Q: What does r²SCAN on r²SCAN+rVV10 geometries give for one NO molecule in a-SiBCN (8 at.% H, Si28B24N54C8H10 supercell) (remark: not checked against measurements; the glass is a bond-switching model; the search can miss sites where the gas takes an electron or reacts; for the intact gas, which may also react with the glass; may be too low, as a cell with no path isn't counted; in some cells counted from a lower form of the glass, or what the saddle joins is unconfirmed, or the barrier is only a lower bound for its path, or the top is approximate, as no saddle converged, or a structure isn't fully relaxed, or another electronic state may be lower)?
A: The barrier to diffusion (highest point of the easiest path through the glass, relative to the lowest site, median over 4 cells) is 1.18 eV.

Task: estimate the r²SCAN+rVV10 result for one Ne atom in amorphous Al2SiO5 (at one cell's bottleneck, in a ring of 4 Al, 2 Si and 6 O atoms, centred 1.43 Å from the nearest atom of the undisturbed glass, closest contact Ne to O 2.23 Å) (remark: not checked against measurements; a learned potential made the glass; counted from a lower form of the glass).
Answer: barrier to diffusion (highest point of the easiest path through the glass, relative to the lowest site) 1.86 eV